Simulation summary

Formula	Symmetry	Case	Theory	Result
monoclinic Ag16Cd7PdSi8Se24S8	No. 8	-	HSEsol	energy of formation -0.4 eV per atom
trigonal ScMgHfGaB5	No. 164	-	r2SCAN, with faces that a learned potential relaxed and DFT didn't	formation energy of a 5 nm particle, from slabs that a learned potential relaxed and DFT didn't -0.514 eV per atom
orthorhombic Zr3NbMoMnGe3	No. 44	(010) slab	r2SCAN meta-GGA	work function 3.2 eV
tetragonal MgCrPt2	No. 123	-	r2SCAN meta-GGA	density 12.77 g/cm³; energy above competing phases 79 meV/atom; cohesive energy 4.75 eV/atom; states at Fermi level 0.52 per eV per atom